formula  system  functional  remark  result
Al-site Sn at the [1-10] symmetric tilt Σ3 (111) grain boundary in CsCl-type RhAl  A = 0.61 nm² per solute  r2SCAN  not checked against measurements; the fracture surfaces are metastable  Rice-Wang ΔW_sep per solute, most favorable free-surface site on either side of the fracture (< 0 embrittling) -2.10 eV; change in work of separation per unit area (solute at its most stable site on either fracture surface) -0.55 J/m²; ΔE_seg,surf vs substitutional site in bulk RhAl, most stable site on either fracture surface, negative if bound -2.89 eV
the gas-phase protolysis WCl5F + HF → WCl4F2 + HCl  -  transition-state theory with Eckart tunneling on r2SCAN-D4//ωB97X-D3(BJ)  the same calculation in ωB97M-V missed its lab check on rates  base-10 logarithm of the limiting high-pressure rate constant k∞ in cm³ molecule⁻¹ s⁻¹ at 100 °C -22.6; base-10 logarithm of the limiting high-pressure rate constant k∞ in cm³ molecule⁻¹ s⁻¹ at 200 °C -20.6; base-10 logarithm of the limiting high-pressure rate constant k∞ in cm³ molecule⁻¹ s⁻¹ at 300 °C -19.3; base-10 logarithm of the limiting high-pressure rate constant k∞ in cm³ molecule⁻¹ s⁻¹ at 400 °C -18.3